Calculated properties

RPBE//r2SCAN+rVV10 gives the ligand transfer F* + Hacac → acac* + HF, which hands acac to a top Ga atom (originally bonded to 3 N and 3 F) on F-covered GaN(0001) having three F atoms for each four uppermost Ga (1.40 nm² cell) (remark: r2SCAN+rVV10 missed its lab check on barriers; a higher saddle may lie on the way; a more strongly bound state lies off this path; other bonds change too; the barrier may be largely the molecule's release from another site; the polar slab has an unscreened field) an overall barrier (largest rise from any state to a later one, desorption included) of 0.70 eV.
r2SCAN+rVV10 gives a top Cd atom (originally bonded to 7 F) carrying 1 Me2amd (the surface has 1 F fewer; Me2amd = N,N'-dimethylacetamidinate) on (111)-oriented CdF2 surface (1.50 nm² cell) (remark: a state may be metastable) a Bader charge of the Cd atom of 1.44 e, a total Bader charge of the ligands of -0.46 e, an outward displacement of the Cd atom of -0.01 Å, a length of the Cd atom's shortest bond to the surface of 2.25 Å and a number of the Cd atom's remaining bonds to the surface of 6.
HSE06 ΔSCF on r2SCAN+rVV10 geometries gives a surface In atom (bonded to 5 O, and to O of the adsorbate; 0.9 Å below the adsorbate-free surface's top heavy atom) beside intact adsorbed MeOH on adsorbate-free In2O3(111) in the bixbyite structure (coverage 0.56 per nm²) (remark: its calibration, in a metal, may not carry over) a core-level In 3d5/2 binding energy (from the vacuum level of the adsorbate-free surface, calibrated to one measured line) of 449.28 eV.
GGA-PBEsol gives the band of the torsion of OH bonded to B (mixed with the skeletal bend at B bonded to three O; the lower in wavenumber of 2 such; 2 modes per cell) at the reacting site before the step B-O-H* + Hf(NMe2)4 → B-O-Hf(NMe2)3* + HNMe2 (earlier: BCl3 binds at O-H and loses Cl as HCl, then H2O replaces the grafted group's Cl with OH, releasing HCl (twice)) on SiO2(101) (α-cristobalite, 4.9 single silanols/nm²) (1.6 nm² cell) (remark: such values missed their lab check in r2SCAN+rVV10; less sure, as it couples to atoms that were held) a harmonic wavenumber (intensity-weighted mean) of 489 cm-1.
HSE06 on r2SCAN geometries gives an O atom (bonded to 3 Ga at 1.87 to 2.02 Å) in amorphous Ga2O3 (defect-free, quenched sample 6) (remark: such values missed their lab check; a learned potential made the glass) a quadrupole coupling C_Q of ¹⁷O of 4.45 MHz.
HSE06 on r2SCAN geometries predicts that an O atom (bonded to 2 Ga and 2 Zn; 3.07 Å from the defect) at an O vacancy holding two H (charge +2; as one H on metal and a hydroxyl; the missing O was bonded to 2 Ga and 1 Zn; nearest metals Ga at 1.6 Å, Zn at 2.7 Å, Ga at 2.8 Å, Ga at 2.8 Å and Ga at 3.1 Å) in amorphous In-Ga-Zn oxide (In:Ga:Zn = 1:2:1) (remark: such values missed their lab check; a learned potential made the glass) has a quadrupole coupling C_Q of ¹⁷O of 4.27 MHz.
RPBE//rev-vdW-DF2 predicts that the formation of SiH2CH3* and H* from SiH3CH3* on the Ni/Si-terminated NiSi(111) slab with CO preadsorbed at a surface density of 8.6 nm⁻² (1.16 nm² cell) (remark: the surface itself rearranges) has an energy of the transition state relative to the gas-phase reactant of 1.80 eV and an energy of the transition state less that on the clean surface, both relative to the gas of 1.32 eV.
HSE06 on r2SCAN geometries gives an O atom (bonded to 1 Ga and 2 Zn at 1.81 to 1.92 Å) in amorphous Ga-Zn mixed oxide with a molar Ga-to-Zn ratio of 2:1 (defect-free, quenched sample 7) (remark: such values missed their lab check; a learned potential made the glass) a quadrupole coupling C_Q of ¹⁷O of 5.90 MHz.
r²SCAN predicts that an O atom (bonded to 3 In and 1 Ga at 1.86 to 2.61 Å) in amorphous In-Ga-Zn-O (In:Ga:Zn = 10:1:1) (defect-free, quenched sample 5) (remark: such values missed their lab check; a learned potential made the glass) has a quadrupole coupling C_Q of ¹⁷O of 2.57 MHz and a field-gradient asymmetry η of 0.59.
ωB97M-V//r2SCAN+rVV10 predicts that SiMe3Cl adsorbed on GaAs(110), with one OH on each top Ga and one H on each top As (coverage 0.74 per nm², intact) (remark: not checked against measurements; the surface is metastable, as it has a lower form; at best metastable, as a reacted form is lower in r2SCAN+rVV10) has an adsorption energy (negative if bound) of -0.54 eV.
HSE predicts that a Si atom (bonded to 4 O at 1.59 to 1.71 Å; 3.8 Å from the defect's centre; 0.9 Å into the amorphous SiO2 from the interface) at interstitial O (charge 0; 0.7 Å into the amorphous SiO2 from the interface) in a stack of amorphous HfO2 on amorphous SiO2 (remark: one small model of the interface; includes a wider rearrangement of the stack; atoms move off their sites) has an intrinsic-atomic-orbital (IAO) charge of Si (ground state) of 1.74 e.
r2SCAN+rVV10 gives the reaction SiH2Cl* + H* → SiH2* + HCl(g) (elimination from an adsorbed fragment; the group's Cl leaves with the other site's H, and its Si atom bonds to that site) at the two atoms of one dimer (Si-SiH2Cl and Si-H) on 3C-SiC(001)-2×1 with the rest of the surface covered by H (1.52 nm² cell) (remark: other bonds change too) a zero-point correction to the activation barrier of -0.16 eV and a zero-point correction to the reaction energy (to the separated products) of -0.12 eV.
GGA-PBEsol predicts that Sn diffusion along the Σ3(111)[1-10] symmetric tilt GB in fcc Rh (remark: the same calculation in r2SCAN missed its lab check) has a migration barrier of the pair of substitutional Sn and a vacancy on Rh sites (along [1-10]) of 1.88 eV and a migration barrier of the pair of substitutional Sn and a vacancy on Rh sites (along [11-2]) of 1.88 eV.
r²SCAN predicts that an O atom (bonded to 4 Zn; 3.97 Å from the defect) at an O vacancy with one H 2.7 Å away (charge -1; as H on metal; the missing O was bonded to 2 In and 2 Zn; the metals nearest to the vacant site are In at 1.7 Å, Zn at 1.9 Å, In at 2.0 Å, Zn at 2.7 Å and Ga at 3.6 Å) in amorphous In-Ga-Zn-O (In:Ga:Zn = 5:1:6) (remark: such values missed their lab check; a learned potential made the glass; it may ionize in a larger cell; metals trap two of the electrons, and in HSE06 such forms are almost never as stable as charge +1) has a quadrupole coupling C_Q of ¹⁷O of 2.39 MHz and a field-gradient asymmetry η of 0.27.
r²SCAN predicts that an In atom (with a share of the trapped electrons; neighbours O at 2.12, 2.19 and 2.28 Å; H at 2.18 Å; nearest metal In at 2.87 Å; 2.06 Å from the defect) at an O vacancy holding one H (charge -1; as H on metal; the missing O was bonded to 1 In and 2 Ga; nearest metals Ga at 1.8 Å, In at 2.1 Å, Ga at 2.4 Å, In at 3.0 Å and Ga at 3.6 Å) in amorphous In-Ga mixed oxide with a molar In-to-Ga ratio of 1:2 (remark: a learned potential made the glass; it may ionize in a larger cell; metals trap two of the electrons, and in HSE06 such forms are almost never as stable as charge +1) has a gain of s electrons in the atom's sphere (relative to the same atom without the defect) of 0.21.
HSE gives the V_N–C_N complex in zinc-blende BN (charge +1, spin 1/2, about Cs symmetry, nucleus: B with 4 N at 1.55 to 1.60 Å, 2.41 Å from the atom with the most spin) a quadrupole coupling eQVzz/h of ¹¹B of 0.66 MHz, a field-gradient asymmetry η of 0.21, a net spin on the atom (in its Voronoi cell) of 0.007 electrons, a net s spin on the atom (in its PAW sphere) of 0.001 electrons and a net p spin on the atom (in its PAW sphere) of 0.004 electrons.
optB88-vdW//rev-vdW-DF2 predicts that the reaction CH3OH* → CH3O* + H* on Ir(111) precovered with 7.8 CO per nm² (1.03 nm² cell) (remark: the same calculation in rev-vdW-DF2 missed its lab check on clean surfaces' barriers; the layer rearranges into a higher form than its reference, and a lower one may exist) has an activation barrier from the adsorbed reactant of 0.81 eV, a reverse activation barrier from the separately adsorbed products of 0.60 eV, an energy of the transition state relative to the gas-phase reactant of 0.35 eV and an energy of the transition state less that on the clean surface, both relative to the gas of 0.34 eV.
DD-r2SCAN predicts that the V_Zn–Ag_Zn complex in B4 ZnO (in its lowest form at each charge) (remark: not checked against measurements) has a lowest principal value of the elastic dipole (positive if it expands the crystal) (charge -1, Fermi level at the valence band top) of -5.3 eV, a middle principal value of the elastic dipole (positive if it expands the crystal) (charge -1, Fermi level at the valence band top) of 3.3 eV and a highest principal value of the elastic dipole (positive if it expands the crystal) (charge -1, Fermi level at the valence band top) of 5.5 eV.
B3LYP-D4/C-PCM predicts that the second intermediate in the aqueous cleavage of the Si-Ge bond of Si(OH)3-GeH3 (a cluster model of SiGe) by acid hydrolysis with H3O⁺ (3 further explicit waters, etchant at 1 mol/L, associative path; at this point: with the bond broken and a new group on the center) has a Si-Ge distance (bond to the leaving group) of 4.480 Å.
rev-vdW-DF2 gives RuCl4 adsorbed on Ru/Si-terminated CsCl-type RuSi(110) precovered with 7.2 CH3 per nm² (0.97 nm² cell) (remark: the surface itself rearranges; the layer rearranges into a higher form than its reference, and a lower one may exist) a shortest bond from adsorbate Ru to surface Si of 2.49 Å, a shortest bond from adsorbate Ru to surface Ru of 2.90 Å, a shortest bond from adsorbate Cl to surface Ru of 2.44 Å, a shortest bond from adsorbate Cl to surface Si of 2.67 Å and a longest Ru-Cl bond length within the adsorbate of 2.46 Å.
RPBE//r2SCAN+rVV10 predicts that the removal of one surface atom as SnBr4(g) on hydroxylated rutile SnO2(110), with 4.7 terminal OH and 4.7 bridging OH per nm², after replacing 7.0 OH per nm² by Br (1.29 nm² cell) (remark: not checked against measurements; an upper bound; sensitive to the slab's thickness) has a removal energy (at the easiest site found, with any ligands taken from the surface) of 0.44 eV.
PBEsol on r2SCAN geometries predicts that an interstitial Mo atom in amorphous hydrogenated silicon carbonitride, a-SiCN:H, containing 21 at.% H (charge +4, Fermi level at mid-gap, mean over cells' lowest sites) (remark: not checked against measurements; the glass is a bond-switching model; the guest binds to a flaw of the glass in some cells; the glass settled further in some cells) has a solution energy (against bulk Mo) of 7.01 eV and a solution energy (against a free Mo atom) of -0.11 eV.
rev-vdW-DF2 gives the band of the Si-O stretch of OH bonded to Si (3 modes per cell) at the reacting site before the step O-H* + HfCl4 → O-HfCl3* + HCl on β-Si3N4(0001) with 6.0 OH and 6.0 NH per nm² (1.5 nm² cell) a mean length of the stretching bonds of 1.645 Å.
rev-vdW-DF2 predicts that an ordered monolayer of the phosphonic acid C8H19O3P (R-PO(OH)2 → RPO3H* + ½ H2, R = octyl) on bare Re(0001) (5.08 molecules per nm², 1 per cell) has a number of gauche bonds in the tails of 0 per cell, a mean number of bonds to the surface of 3 per molecule and a mean bond length from the molecule's O to the surface's Re of 2.28 Å.
HISS gives Co_Mg in MgO (space group Fm-3m, cubic) (net spin 3 μB at charge 0 and 2 μB at charge -1) (remark: such barriers missed their lab check, and real ones can be far lower) a classical capture barrier from the configuration-coordinate curves (electron capture at charge 0) of 0.14 eV and a Marcus capture barrier (electron capture at charge 0) of 0.13 eV.
r2SCAN+rVV10//rev-vdW-DF2 gives *SiI4 → *SiI3 + *I on Mo5Si3(110) (Si-terminated) (remark: the same calculation in rev-vdW-DF2 missed its lab check; the barrier may be too low, as DFT didn't follow the whole path; it probably has a faster way to split) an activation barrier from the adsorbed reactant of 0.38 eV and an energy of the transition state relative to the gas-phase reactant of -2.26 eV.
CCSD(T)//ωB97X-D3(BJ) predicts that the gas-phase dissociative electron attachment e⁻ + AlMe(NiPr2) → Al(NiPr2) + CH3⁻ (remark: not checked against measurements) has a thermochemical threshold energy at 0 K of 1.56 eV.
RPBE gives Co_1 on Au(100) (remark: the same calculation in r2SCAN+rVV10 missed its lab check on metal adatoms) an adsorption energy from the free atom (negative if bound) of -2.918 eV.
r²SCAN gives hexagonal ZnO (P63mc) with V substituting for 6.25% of the Zn atoms (2.6×10²¹ cm⁻³) (periodic array of neutral dopants, at the undoped r2SCAN lattice, no spin-orbit coupling) (remark: the same calculation in HSE06 missed its lab check) an optical effective mass of the electrons of 0.647 m_e and a unscreened plasma energy of 2.37 eV.
ωB97M-V/C-PCM//B3LYP-D4 gives the reaction in water of the HF2⁻ anion with the silicon nitride model compound Si(OH)3-NHSiH3 to break the Si–N bond (no further explicit waters, etchant at 1 mol/L, associative path) (remark: this method missed its lab check; with so few waters the barrier may be far off; ωB97M-V's Si-N barriers are far below those from measured etch rates) a Gibbs energy barrier at 25 °C (largest rise from the reactants or any minimum reached first) of 48.6 kJ/mol and a log10 of the Eyring rate per bond in s⁻¹ (25 °C, 1 mol/L of etchant) of 4.3.
PBEsol + Landauer transport predicts that Mo substituting for Ni at the Σ3 (111)[1-10] symmetric tilt grain boundary in CsCl-type NiAl (3.52 solute atoms per nm²) (remark: the same calculation in r2SCAN missed its lab check on pure metals' clean boundaries; may not be converged) has a specific resistance added to the clean boundary's of 0.383 fΩ m², a specific resistance of 1.06 fΩ m², a mean electron reflection probability of 53.5 % and a Landauer conductance per area of 0.5040 ×10¹⁵ S/m².
GGA-PBEsol predicts that perovskite BaTiO3 with 1 La for Ba and 1 Li for Ba in 8 formula units (lowest arrangement found, stress-free, space group P4mm) (remark: not checked against measurements) has a lowest zone-center optical phonon (40-atom cell, no LO-TO splitting) of 38 cm-1 and a highest zone-center optical phonon (40-atom cell, no LO-TO splitting) of 787 cm-1.